Ni3Si (Pm-3m), C trapped at a vacancy of Si by r²SCAN+rVV10 on rescaled r²SCAN geometries (remark: not checked against measurements) → base-10 logarithm of the number of vacancies per host atom needed to bind half of the carbon atoms at 100 °C -15.0, base-10 logarithm of the number of vacancies per host atom needed to bind half of the carbon atoms at 400 °C -9.2, base-10 logarithm of the number of vacancies per host atom needed to bind half of the carbon atoms at 800 °C -6.5
ruthenium monosilicide (RuSi) (Pm$\bar{3}$m), C at a vacancy trap on the Ru sublattice by r²SCAN+rVV10 on rescaled r²SCAN geometries (remark: not checked against measurements) → base-10 logarithm of the number of vacancies per host atom needed to bind half of the carbon atoms at 100 °C -14.7, base-10 logarithm of the number of vacancies per host atom needed to bind half of the carbon atoms at 400 °C -8.6, base-10 logarithm of the number of vacancies per host atom needed to bind half of the carbon atoms at 800 °C -5.8